Simulation summary

* CaThV2O8 (I-4m2): r2SCAN Vzz at the Ca nucleus 1.40 ×10²¹ V/m², Ca quadrupolar asymmetry parameter ηQ 0.00, Ca quadrupolar coupling magnitude 1.38 MHz, highest NQR transition frequency for Ca 0.297 MHz, Vzz at the Th nucleus 2.99 ×10²¹ V/m², Th quadrupolar asymmetry parameter ηQ 0.00
* TaWMn4 (F-43m): r2SCAN volume-specific absorption cross-section σ_abs/V of a small sphere in H₂O (400–700 nm) 10 μm²/μm³, volume-specific absorption cross-section σ_abs/V of a small sphere in H₂O (700–1350 nm) 3.1 μm²/μm³
* LaSc2Al (P4/mmm): r2SCAN d ln μ/d ln V of the magnetic moment μ 1.93, modulus of hydrostatic compression 49.1 GPa
* La2RhTl8 (P4/mmm): r2SCAN Tl 6s orbital occupancy per atom 1.4, DOS-weighted average of E − EF over occupied Tl 6s states -6.34 eV, Tl 6p orbital occupancy per atom 1.7, DOS-weighted average of E − EF over occupied Tl 6p states -2.66 eV
* half-Heusler ScNiBi (F-43m): r2SCAN mean Bader effective charge QB of Sc 1.52 e, mean Bader effective charge QB of Ni -0.86 e, mean Bader effective charge QB of Bi -0.66 e
* SrPdCu2Ga (Imm2): r2SCAN elastic stiffness constant C11 111 GPa, elastic stiffness constant C12 46.4 GPa, elastic stiffness constant C13 72.9 GPa, elastic stiffness constant C22 109 GPa, elastic stiffness constant C23 77.5 GPa, elastic stiffness constant C33 107 GPa
* LaNiCuGa5 (Imm2): r2SCAN lightness in the CIE L*a*b* color space 82, colour parameter a* 1, CIELAB b* (+ yellow, − blue) 3, CIELAB chroma 3
* Mg3Pd2Ag3 (P-62m): r2SCAN volume-specific absorption cross-section σ_abs/V of a small sphere in H₂O (400–700 nm) 28 μm²/μm³, volume-specific absorption cross-section σ_abs/V of a small sphere in H₂O (700–1350 nm) 1.6 μm²/μm³
* Li2SnTeO6 (Pnn2): r²SCAN + SOC spin-splitting energy ΔE (VB) 0.00 meV, energy separation of the spin-split conduction bands 0.00 meV
* Tl2SrTa2O7 (I4/mmm): HSE06 calculated band-gap energy 3.0 eV
* Ba2ZnSi3 (Fmmm): r2SCAN volume-specific absorption cross-section σ_abs/V of a small sphere in H₂O (400–700 nm) 11 μm²/μm³, volume-specific absorption cross-section σ_abs/V of a small sphere in H₂O (700–1350 nm) 8.9 μm²/μm³
* Ti2Nb5Mo4 (C2/m): r2SCAN minimum Nb–Mo interatomic distance 2.67 Å, minimum Ti–Mo interatomic distance 2.70 Å
* FeSn4 (I4/mmm): r2SCAN shear elastic modulus 37.7 GPa, elastic modulus (E) 94.2 GPa, transverse contraction ratio 0.25, crystal density 7.34 g/cm3, modulus of hydrostatic compression 62.4 GPa, universal anisotropy index A^U 0.52
* Ca3Ti2O7 (Pbcn): r2SCAN valence-band separation Ev1 − Ev2 0.00 eV
* AgRh2Te4 (Fd-3m): r²SCAN+rVV10 enthalpy of formation -0.4 eV per atom
* HfZrGeC (P-6m2): r2SCAN real part of the dielectric function at 633 nm 3.6, ε2 at 633 nm 21
* NbCuIn2 (P4/mmm): r2SCAN ε″ (interband, 3 eV) 14, ε″ (interband, 5 eV) 15
* LaWC2 (Pnma): r2SCAN mean Bader effective charge QB of La 1.62 e, mean Bader effective charge QB of W 1.58 e, mean Bader effective charge QB of C -1.60 e
* CaZnSnAs2 (Cmc2_1): r²SCAN + SOC spin-splitting energy ΔE (VB) 2 meV, energy separation of the spin-split conduction bands 11 meV, spin-splitting coefficient α for conduction electrons 0.31 eV Å
* TlY(SeO4)2 (P-3m1): r2SCAN density-of-states mass of conduction electrons 0.65 m_e, effective density of states at the conduction band edge at room temperature 1.3e+19 per cm³, spacing of the two lowest CBs 1.05 eV, effective mass of a hole (m*h) 12 m_e, hole density-of-states effective mass 19 m_e, effective density of states in the valence band at room temperature 2e+21 per cm³
* KLi2AcSb2 (P-3m1): r²SCAN+rVV10 shifted to the HSE06 gap long-wavelength refractive index 2.97, electronic dielectric constant 8.85, RI at 589 nm 4.39, long-wavelength birefringence 0.037, Δn at 589 nm 1.323, direct optical absorption onset E_onset at 1 μm⁻¹ 1.76 eV
* Y2Cu12Al5 (R-3m): r2SCAN plasma energy 4.15 eV, square root of the mean-square Fermi velocity 4.53 ×10⁵ m/s, ρ0 × λ 14.3 ×10⁻¹⁶ Ω m², ħω_p,min 3.84 eV, ħω_p (max) 4.30 eV, resistivity–mean free path product along the best axis 13.5 ×10⁻¹⁶ Ω m²
* Pd4Au3Sn2 (C2/m): r2SCAN g(EF) 0.29 per eV per atom
* Li6UTi2N6 (P-31m): r2SCAN U 6d PDOS at EF (states/eV/U atom) 0.064, U 5f PDOS at EF (states/eV/U atom) 0.47, Ti 3d PDOS at EF (states/eV/Ti atom) 0.68, N 2p PDOS at EF (states/eV/N atom) 0.036